DFT results

Task: estimate the a learned potential, on a structure that the potential relaxed and DFT didn't result for DyBiO3 (R-3).
Answer: volume after relaxation with a machine-learning interatomic potential instead of DFT 16.88 Å³ per atom, energy of formation ΔE$_f$ from a machine-learned interatomic potential at the geometry optimized with that potential rather than DFT -2.458 eV/atom and machine-learned force field energy above the hull of competing phases (MLFF-optimised geometry, not optimised by DFT) 79 meV per atom

Q: What does a learned potential, on a structure that the potential relaxed and DFT didn't give for Nd6Bi2O7 (P-4m2)?
A: The volume after relaxation with a machine-learning interatomic potential instead of DFT is 19.82 Å³ per atom, the energy of formation ΔE$_f$ from a machine-learned interatomic potential at the geometry optimized with that potential rather than DFT is -3.128 eV/atom and the machine-learned force field energy above the hull of competing phases (MLFF-optimised geometry, not optimised by DFT) is 52 meV per atom.

Task: estimate the a learned potential, on a structure that the potential relaxed and DFT didn't result for Sc$_3$Au$_3$Ge$_2$Si (Imm2, orthorhombic).
Answer: volume after relaxation with a machine-learning interatomic potential instead of DFT 19.52 Å³ per atom, energy of formation ΔE$_f$ from a machine-learned interatomic potential at the geometry optimized with that potential rather than DFT -0.690 eV/atom and machine-learned force field energy above the hull of competing phases (MLFF-optimised geometry, not optimised by DFT) 66 meV per atom

Q: What does a learned potential, on a structure that the potential relaxed and DFT didn't give for LiPd2Cu2 (P63/mmc)?
A: The volume after relaxation with a machine-learning interatomic potential instead of DFT is 13.05 Å³ per atom, the energy of formation ΔE$_f$ from a machine-learned interatomic potential at the geometry optimized with that potential rather than DFT is -0.183 eV/atom and the machine-learned force field energy above the hull of competing phases (MLFF-optimised geometry, not optimised by DFT) is 71 meV per atom.

Q: What does a learned potential, on a structure that the potential relaxed and DFT didn't give for NaPd$_3$B (Pm$\bar{3}$m, cubic)?
A: The volume after relaxation with a machine-learning interatomic potential instead of DFT is 14.39 Å³ per atom, the energy of formation ΔE$_f$ from a machine-learned interatomic potential at the geometry optimized with that potential rather than DFT is -0.245 eV/atom and the machine-learned force field energy above the hull of competing phases (MLFF-optimised geometry, not optimised by DFT) is 48 meV per atom.

Q: What does a learned potential, on a structure that the potential relaxed and DFT didn't give for Nb$_6$VAl (R$\bar{3}$m, rhombohedral)?
A: The volume after relaxation with a machine-learning interatomic potential instead of DFT is 17.03 Å³ per atom, the energy of formation ΔE$_f$ from a machine-learned interatomic potential at the geometry optimized with that potential rather than DFT is -0.057 eV/atom and the machine-learned force field energy above the hull of competing phases (MLFF-optimised geometry, not optimised by DFT) is 68 meV per atom.

Task: estimate the a learned potential, on a structure that the potential relaxed and DFT didn't result for In$_2$Sn (P$\bar{3}$m1, trigonal).
Answer: volume after relaxation with a machine-learning interatomic potential instead of DFT 25.89 Å³ per atom, energy of formation ΔE$_f$ from a machine-learned interatomic potential at the geometry optimized with that potential rather than DFT 0.030 eV/atom and machine-learned force field energy above the hull of competing phases (MLFF-optimised geometry, not optimised by DFT) 30 meV per atom

Task: estimate the a learned potential, on a structure that the potential relaxed and DFT didn't result for Sn$_9$Ge (P1, triclinic).
Answer: volume after relaxation with a machine-learning interatomic potential instead of DFT 35.42 Å³ per atom, energy of formation ΔE$_f$ from a machine-learned interatomic potential at the geometry optimized with that potential rather than DFT 0.137 eV/atom and machine-learned force field energy above the hull of competing phases (MLFF-optimised geometry, not optimised by DFT) 137 meV per atom

Task: estimate the a learned potential, on a structure that the potential relaxed and DFT didn't result for Ba$_2$AuSe (R$\bar{3}$m, rhombohedral).
Answer: volume after relaxation with a machine-learning interatomic potential instead of DFT 35.87 Å³ per atom, energy of formation ΔE$_f$ from a machine-learned interatomic potential at the geometry optimized with that potential rather than DFT -1.400 eV/atom and machine-learned force field energy above the hull of competing phases (MLFF-optimised geometry, not optimised by DFT) 127 meV per atom

Task: estimate the a learned potential, on a structure that the potential relaxed and DFT didn't result for KBa$_3$Bi$_2$In$_2$O$_{12}$ (R$\bar{3}$m, rhombohedral).
Answer: volume after relaxation with a machine-learning interatomic potential instead of DFT 14.67 Å³ per atom, energy of formation ΔE$_f$ from a machine-learned interatomic potential at the geometry optimized with that potential rather than DFT -1.896 eV/atom and machine-learned force field energy above the hull of competing phases (MLFF-optimised geometry, not optimised by DFT) 95 meV per atom

Task: estimate the a learned potential, on a structure that the potential relaxed and DFT didn't result for WRe$_6$Pt (Amm2, orthorhombic).
Answer: volume after relaxation with a machine-learning interatomic potential instead of DFT 14.74 Å³ per atom, energy of formation ΔE$_f$ from a machine-learned interatomic potential at the geometry optimized with that potential rather than DFT -0.052 eV/atom and machine-learned force field energy above the hull of competing phases (MLFF-optimised geometry, not optimised by DFT) 63 meV per atom

Q: What does a learned potential, on a structure that the potential relaxed and DFT didn't give for Bi$_2$Hg$_3$TaF$_{12}$ (P$\bar{1}$, triclinic)?
A: The volume after relaxation with a machine-learning interatomic potential instead of DFT is 17.44 Å³ per atom, the energy of formation ΔE$_f$ from a machine-learned interatomic potential at the geometry optimized with that potential rather than DFT is -2.275 eV/atom and the machine-learned force field energy above the hull of competing phases (MLFF-optimised geometry, not optimised by DFT) is 62 meV per atom.

Q: What does a learned potential, on a structure that the potential relaxed and DFT didn't give for Hf$_4$Si$_3$ (Cmcm, orthorhombic)?
A: The volume after relaxation with a machine-learning interatomic potential instead of DFT is 17.85 Å³ per atom, the energy of formation ΔE$_f$ from a machine-learned interatomic potential at the geometry optimized with that potential rather than DFT is -0.713 eV/atom and the machine-learned force field energy above the hull of competing phases (MLFF-optimised geometry, not optimised by DFT) is 131 meV per atom.

Task: estimate the a learned potential, on a structure that the potential relaxed and DFT didn't result for Ta$_3$Ir$_4$Al (I4/mmm, tetragonal).
Answer: volume after relaxation with a machine-learning interatomic potential instead of DFT 15.33 Å³ per atom, energy of formation ΔE$_f$ from a machine-learned interatomic potential at the geometry optimized with that potential rather than DFT -0.618 eV/atom and machine-learned force field energy above the hull of competing phases (MLFF-optimised geometry, not optimised by DFT) 116 meV per atom

Task: estimate the a learned potential, on a structure that the potential relaxed and DFT didn't result for Nb$_9$PbTe (I4mm, tetragonal).
Answer: volume after relaxation with a machine-learning interatomic potential instead of DFT 19.70 Å³ per atom, energy of formation ΔE$_f$ from a machine-learned interatomic potential at the geometry optimized with that potential rather than DFT -0.046 eV/atom and machine-learned force field energy above the hull of competing phases (MLFF-optimised geometry, not optimised by DFT) 56 meV per atom

Q: What does a learned potential, on a structure that the potential relaxed and DFT didn't give for Hf$_2$TiNbN$_4$ (R$\bar{3}$m, rhombohedral)?
A: The volume after relaxation with a machine-learning interatomic potential instead of DFT is 10.81 Å³ per atom, the energy of formation ΔE$_f$ from a machine-learned interatomic potential at the geometry optimized with that potential rather than DFT is -1.665 eV/atom and the machine-learned force field energy above the hull of competing phases (MLFF-optimised geometry, not optimised by DFT) is 55 meV per atom.

Task: estimate the a learned potential, on a structure that the potential relaxed and DFT didn't result for CrAl$_4$ (Im$\bar{3}$m, cubic).
Answer: volume after relaxation with a machine-learning interatomic potential instead of DFT 18.21 Å³ per atom, energy of formation ΔE$_f$ from a machine-learned interatomic potential at the geometry optimized with that potential rather than DFT 0.005 eV/atom and machine-learned force field energy above the hull of competing phases (MLFF-optimised geometry, not optimised by DFT) 136 meV per atom
Measurements on CrAl4 (ε) find a formation enthalpy of -85.9 kJ/mol.

Task: estimate the a learned potential, on a structure that the potential relaxed and DFT didn't result for Ba3GaO2Se2F (Pnma).
Answer: volume after relaxation with a machine-learning interatomic potential instead of DFT 23.90 Å³ per atom, energy of formation ΔE$_f$ from a machine-learned interatomic potential at the geometry optimized with that potential rather than DFT -2.574 eV/atom and machine-learned force field energy above the hull of competing phases (MLFF-optimised geometry, not optimised by DFT) 207 meV per atom

Q: What does a learned potential, on a structure that the potential relaxed and DFT didn't give for Ca$_2$CuSiSe (P6$_3$/mmc, hexagonal)?
A: The volume after relaxation with a machine-learning interatomic potential instead of DFT is 22.28 Å³ per atom, the energy of formation ΔE$_f$ from a machine-learned interatomic potential at the geometry optimized with that potential rather than DFT is -1.111 eV/atom and the machine-learned force field energy above the hull of competing phases (MLFF-optimised geometry, not optimised by DFT) is 45 meV per atom.

Q: What does a learned potential, on a structure that the potential relaxed and DFT didn't give for CrSiB (Cmcm, orthorhombic)?
A: The volume after relaxation with a machine-learning interatomic potential instead of DFT is 9.48 Å³ per atom, the energy of formation ΔE$_f$ from a machine-learned interatomic potential at the geometry optimized with that potential rather than DFT is -0.217 eV/atom and the machine-learned force field energy above the hull of competing phases (MLFF-optimised geometry, not optimised by DFT) is 99 meV per atom.

Task: estimate the a learned potential, on a structure that the potential relaxed and DFT didn't result for HgBeTe2 (I-42d).
Answer: volume after relaxation with a machine-learning interatomic potential instead of DFT 27.00 Å³ per atom, energy of formation ΔE$_f$ from a machine-learned interatomic potential at the geometry optimized with that potential rather than DFT -0.356 eV/atom and machine-learned force field energy above the hull of competing phases (MLFF-optimised geometry, not optimised by DFT) 14 meV per atom

Task: estimate the a learned potential, on a structure that the potential relaxed and DFT didn't result for YCo$_2$Si (Pnma, orthorhombic).
Answer: volume after relaxation with a machine-learning interatomic potential instead of DFT 14.85 Å³ per atom, energy of formation ΔE$_f$ from a machine-learned interatomic potential at the geometry optimized with that potential rather than DFT -0.494 eV/atom and machine-learned force field energy above the hull of competing phases (MLFF-optimised geometry, not optimised by DFT) 101 meV per atom

Q: What does a learned potential, on a structure that the potential relaxed and DFT didn't give for Li3BaB6C6 (P-31m)?
A: The volume after relaxation with a machine-learning interatomic potential instead of DFT is 10.33 Å³ per atom, the energy of formation ΔE$_f$ from a machine-learned interatomic potential at the geometry optimized with that potential rather than DFT is -0.335 eV/atom and the machine-learned force field energy above the hull of competing phases (MLFF-optimised geometry, not optimised by DFT) is 84 meV per atom.

Task: estimate the a learned potential, on a structure that the potential relaxed and DFT didn't result for WZnSi (Cmcm, orthorhombic).
Answer: volume after relaxation with a machine-learning interatomic potential instead of DFT 14.17 Å³ per atom, energy of formation ΔE$_f$ from a machine-learned interatomic potential at the geometry optimized with that potential rather than DFT 0.081 eV/atom and machine-learned force field energy above the hull of competing phases (MLFF-optimised geometry, not optimised by DFT) 231 meV per atom